Calculated properties

We ran r2SCAN ΔSCF on r2SCAN+rVV10 geometries on a surface Ga atom (bonded to 3 O, and to C of the adsorbate; 1.0 Å below the adsorbate-free surface's top heavy atom) beside reacted GaMe3 (split into C2H6Ga (on O) and CH3 (on Ga)) on a-InGaZnO$_4$ functionalized with OH at 6.9 groups/nm² (coverage 0.86 per nm²) (remark: its lab check passed, but had no case like this; one small patch, and a learned potential made the glass; the surface is metastable, as it has a lower form; its calibration, in a metal, may not carry over; other products may be lower) and found that its E$_B$(Ga 2p3/2) (adsorbate-free surface E$_{vac}$ = 0, calibrated to one experimental line) is 1121.74 eV.
When an O atom (bonded to 3 In and 1 Ga; 3.17 Å from the defect) at interstitial H (charge +1; as a hydroxyl; nearest metals Ga at 2.4 Å, Zn at 2.8 Å, In at 2.8 Å, In at 3.4 Å and In at 3.5 Å) in a-In–Ga–Zn–O with cation ratio In:Ga:Zn = 2:3:1 is calculated with DFT (r2SCAN) (remark: not checked against measurements; a learned potential made the glass; without the cell's charged background, about 0.2 eV higher per unit of positive charge; with the core hole its sign may differ), the O 1s binding energy shift in the initial-state approximation, relative to the O mean in the pristine film is 0.67 eV and the initial-state O 1s core-level binding energy shift relative to the same atom in the defect-free structure is 0.18 eV.
When an In atom (bonded to 4 O; 2.97 Å from the defect) at interstitial H (charge -1; as a hydroxyl; nearest metals Zn at 2.5 Å, In at 2.6 Å, In at 2.6 Å, In at 3.0 Å and In at 3.3 Å) in amorphous In-Ga-Zn oxide (In:Ga:Zn = 10:1:1) is calculated with DFT (r2SCAN) (remark: not checked against measurements; a learned potential made the glass; it may ionize in a larger cell; metals trap two of the electrons, and in HSE06 such forms are almost never as stable as charge +1; without the cell's charged background, about 0.2 eV higher per unit of positive charge; with the core hole its sign may differ), the In 1s binding energy shift in the initial-state approximation, relative to the In mean in the pristine film is -0.07 eV and the initial-state In 1s core-level binding energy shift relative to the same atom in the defect-free structure is -0.17 eV.
When a single gas-phase pair of neutral Cd and In atoms (lowest electronic state found, classical scattering by the repulsive part of the potential, by centre-of-mass energy) is calculated with scalar-relativistic CCSD(T) (remark: not checked against measurements), the momentum-transfer cross section at 100 eV is 5.45 Å².
When tetragonal (P42/nmc) Hf$_{0.5}$Zr$_{0.5}$O$_2$ co-doped with Al on 12.5% and Ge on 6.25% of the cation sites, with compensating vacancies on 3.12% of the O sites (stress-free, one quasi-random Hf13Zr13Al4Ge2O62 cell) is calculated with DFT (LDA) (remark: the same calculation in r2SCAN+rVV10 missed its lab check; the tetragonal cell is distorted, and is tetragonal only on average), the ε$_r$^S (static, mean) is 24.3, the lowest principal static κ at fixed strain is 19.8, the intermediate principal static dielectric constant at constant strain is 23.8 and the maximum principal static dielectric constant, strain-clamped is 29.3.
When a Ga atom (bonded to 5 O; 3.58 Å from the defect) at interstitial H (charge -1; as a hydroxyl; nearest metals Ga at 2.3 Å, Ga at 2.5 Å, Ga at 2.6 Å, Ga at 2.9 Å and Ga at 3.2 Å) in non-crystalline Ga$_2$O$_3$ is calculated with DFT (r2SCAN) (remark: such values missed their lab check; a learned potential made the glass; metals trap two of the electrons, and in HSE06 such forms are almost never as stable as charge +1; includes a lasting rearrangement of the glass), the ⁷¹Ga QCC (C_Q) is -5.8 MHz and the asymmetry parameter of the nuclear quadrupole interaction is 0.42.
We ran DFT (r2SCAN) on substitutional In complexed with a F interstitial in silicon (charge 0, C1 but nearly Cs symmetry, local vibrational mode: the only one, mainly a stretch of Si-F) and found that its wave number within the harmonic approximation is 765 cm-1, its harmonic vibrational frequency (64-site supercell, single k-point) is 745 cm-1 and its harmonic frequency with one ²⁸Si atom 1.65 Å from the defect's F replaced by ³⁰Si is 756 cm-1.
We ran rev-vdW-DF2 on r2SCAN+rVV10 geometries on the reaction Si-O + H2O → Si-OH + H-O of one molecule with one Si-O bond in bond-switching model of amorphous SiO$_2$ at normal density (at one 1.63 Å bond picked for a low transition state, with the attacked Si bonded to 4 O, and the leaving O to 2 Si at an angle of 130° to the bond) (remark: not checked against measurements; the glass is a bond-switching model) and found that its energy of the unreacted molecule adjacent to the bond vs. the isolated molecule and guest-free glass is -0.18 eV.
When a single Mo adatom on Pd(111) is calculated with transition-state theory on PBEsol (remark: the same calculation in r2SCAN+rVV10 missed its lab check on barriers; functionals disagree on its spin; only a scale, as the barrier is under 3 kT), the hop frequency per pathway in the easiest direction at 250 °C is 4.4e+11 s⁻¹ and the hop frequency per pathway in the easiest direction at 400 °C is 7.4e+11 s⁻¹.
When the etch step *NiBr + *Br → NiBr2(g) (the Ni is an adatom, and takes Br from the terrace) on Br-covered NiAl(110) (1.1 Br/nm² on the terrace) (0.92 nm² cell) is calculated with r2SCAN+rVV10 (remark: not checked against measurements; the open-shell product is less sure), the ΔE$_{rxn}$ (to separated products) is 2.76 eV, the reaction energy of the product desorption step is 2.66 eV and the energy cost of releasing the gaseous product from its lowest adsorbed form found is 2.91 eV.
We ran RPBE on rescaled r2SCAN geometries on migration of the H interstitial in tantalum nitride (space group P-62m) (remark: not checked against measurements) and found that its 3D migration energy barrier E$_m$ without zero-point correction is 2.83 eV and its ZPE-corrected 3D migration barrier (ZPE from r2SCAN) is 2.88 eV.
We ran HSE06 on r2SCAN geometries on a Zn atom (bonded to 5 O at 1.93 to 2.30 Å) in a-In–Ga–Zn–O with cation ratio In:Ga:Zn = 2:2:1 (defect-free, quenched sample 8) (remark: such values missed their lab check; a learned potential made the glass) and found that its ⁶⁷Zn NQCC (C_Q) is -27.7 MHz.
We ran r2SCAN+rVV10 on an N atom (in C6H6N; bonded to H and C, and to 2 Cu of the surface) of the adsorbed product of the step aniline → NHPh* + H* (aniline dissociates at a bond to H) on pristine Cu(111) (coverage 1.14 per nm²) (remark: the product may have lower forms) and found that its d_N-H is 1.02 Å, its d_N-C is 1.41 Å, its closest N–Cu contact distance to the surface is 2.00 Å, its d$_{max}$(N–Cu_surf) is 2.06 Å and its vertical distance above the highest heavy atom of the adsorbate-free surface is 1.7 Å.
When the recoil ejection of GeH2 from the surface of H/Si$_{0.5}$Ge$_{0.5}$(100)-(2×1) (1 H per dimer atom) + HCl (3.3 nm⁻²) (kick along the outward normal to the group GeH2 as a whole, which has 2 Ge-Ge bonds to the surface and whose Ge lies 3.37 Å below the highest atom, 1.22 nm² cell at 0 K, one trajectory after a recoil of 5.147 eV) is calculated with r2SCAN molecular dynamics, the magnetic moment summed over the atomic spheres of the GeH$_2$ at 16.19 fs is 0.00 μB, the magnetic moment summed over the atomic spheres of the GeH$_2$ at 31.59 fs is 0.00 μB, the magnetic moment summed over the atomic spheres of the GeH$_2$ at 53.43 fs is 0.00 μB, the magnetic moment summed over the atomic spheres of the GeH$_2$ at 92.95 fs is 0.00 μB, the magnetic moment summed over the atomic spheres of the GeH$_2$ at 147.29 fs is 0.00 μB and the magnetic moment summed over the atomic spheres of the GeH$_2$ at 197.07 fs is 0.00 μB.
We ran HSE06 (relaxed in HSE06) on H interstitial in amorphous Ga-Zn-O (Ga:Zn = 5:1) (174-atom sample no. 2, Fermi level at the conduction band minimum, against ½H2) (remark: a learned potential made the glass; the activation energy is too high, to judge by measurements) and found that its E$_f$ + E$_m$ (lowest formation energy, long-range migration barrier), q = +1 is 0.93 eV.
We ran DFT (r2SCAN) on an O atom (bonded to 2 Ga and 1 Zn; to 3 Ga and 1 Zn without the defect; 2.16 Å from the defect) at an O vacancy (charge +2; the missing O was bonded to 1 Ga and 2 Zn; nearest metals Ga at 1.8 Å, Zn at 2.6 Å, Zn at 3.0 Å, Zn at 3.3 Å and Zn at 3.5 Å) in a-In–Ga–Zn–O with cation ratio In:Ga:Zn = 1:3:6 (remark: such values missed their lab check; a learned potential made the glass; includes a lasting rearrangement of the glass) and found that its ¹⁷O quadrupolar coupling constant C_Q is 3.93 MHz and its asymmetry parameter of the nuclear quadrupole interaction is 0.79.
When Sr$_2$Pd$_3$P$_3$ (space group Immm) (r2SCAN structure, axes a < b < c) is calculated with LAK, the average Fermi velocity is 5.57 ×10⁵ m/s.
When single Sb atom on free-standing graphene with a C monovacancy whose 3 edge atoms are substituted by N is calculated with RPBE on r2SCAN+rVV10 geometries (remark: not checked against measurements; assumes that the spin changes freely), the energy barrier for passing through the monolayer from the landing site is 4.40 eV.
We ran rev-vdW-DF2//r2SCAN+rVV10 on the reaction [C5H7O2]* + Mo(NtBu)2(NMe2)2 → NMe2* + [C5H7O2]Mo(NtBu)2(NMe2) (Mo(NtBu)2(NMe2)2 = bis(tert-butylimido)bis(dimethylamido)molybdenum) at a full inhibitor layer of acetylacetone (enol) (bound by Hacac + NH2* → C5H7O2* + NH3; 3.4 per nm²) on amorphous Si$_3$N$_4$, surface groups: 4.3 NH$_2$/nm² + 4.3 NH/nm² (1.16 nm² cell) (remark: not checked against measurements; crowded by its periodic images; from a constrained structure, not a true saddle; its edge-sharing tetrahedra may be unusually reactive; one patch of a glass that a learned potential made; the slab has a lower form) and found that its energy barrier with respect to the adsorbed state is 5.70 eV.
We ran PBE0-D3(BJ)//ωB97X-D3(BJ) on the gas-phase dissociation Sc(MeCp)3 → Sc(MeCp)2 + MeCp (remark: not checked against measurements) and found that its bond dissociation energy at 0 K is 2.89 eV.
We ran r2SCAN+rVV10 on OH-terminated amorphous HfO$_2$ (6.7 nm⁻² initially) after OH-to-F exchange of 6.7 nm⁻² (1.20 nm² cell) (remark: a rebuilt layer, which a real surface needn't reach; from a provisional projection; one patch of a glass that a learned potential made) and found that its mean ICOHP per F-Hf bond, added F with 2 Hf neighbors is -3.98 eV and its mean fluorine–hafnium bond order (ICOBI) for added fluorine bound to 2 Hf is 0.41.
When a Ru interstitial in 3C-silicon carbide (space group F-43m) is calculated with hybrid DFT (HSE06) (remark: this charge state isn't settled), the Ru–Si nearest-neighbour bond length for charge +2 is 2.15 Å, the Ru–Si nearest-neighbour bond length for charge +1 is 2.15 Å and the Ru–C nearest-neighbour bond length for charge -1 is 1.99 Å.
When a shorted capacitor of polar (Pca21) Hf0.5Zr0.5O2 (001) on W(110) and under Mo(110) (8 cation planes thick, ordered alloy, bcc W and bcc Mo strained to fit the film, abrupt single-domain model, polarization counted from cubic fluorite, polarized toward the top interface, at the interface that the polarization points toward) is calculated with r2SCAN+rVV10 (remark: not checked against measurements; the film reconstructed here), the interfacial O–Mo contact density (O in the film, Mo in the electrode) is 11.4 per nm², the shortest distance from a film oxygen atom to an electrode molybdenum atom is 2.11 Å, the mean contact distance between the film's oxygen and the electrode's molybdenum atoms is 2.17 Å, the interfacial Hf–Mo contact density (Hf in the film, Mo in the electrode) is 13.9 per nm², the shortest distance from a film hafnium atom to an electrode molybdenum atom is 2.79 Å and the mean contact distance between the film's hafnium and the electrode's molybdenum atoms is 3.27 Å.
When the process e⁻ + GeCl$_3$(NCO) → GeCl$_3$⁻ + NCO (DEA, gas phase) is calculated with ωB97M-V//ωB97X-D3(BJ) (remark: not checked against measurements), the thermodynamic threshold energy at 0 K is -0.02 eV.